crystal  case  method  remark  distance from W to N (the nearest N) [Å]  stretching force constant between W and N (the nearest N) [eV/Å²]  distance from W to N (the 2nd to 3rd nearest N) [Å]  stretching force constant between W and N (the 2nd to 3rd nearest N) [eV/Å²]  distance from W to N (the 4th to 6th nearest N) [Å]  stretching force constant between W and N (the 4th to 6th nearest N) [eV/Å²]
c-BN  W interstitial (Wᵢ), charge state q = 0  DFT-HSE06  from a small supercell, whose images affect the defect strongly  2.04  22.6  2.04  20.5  2.06  20.7